Task: estimate the rev-vdW-DF2 result for Ti(NH3)Br4/TiN(100) with mixed N/Ti termination.
Answer: smallest bond length between Ti of the adsorbate and N of the surface 2.07 angstrom, shortest Ti_ads–Ti_surf distance 3.10 angstrom, smallest bond length between Br of the adsorbate and Ti of the surface 2.65 angstrom, max. Ti-Br bond length (adsorbate) 2.59 angstrom, intramolecular Ti–N bond length of the adsorbed species 2.31 angstrom and intramolecular N–H bond length of the adsorbed species 1.02 angstrom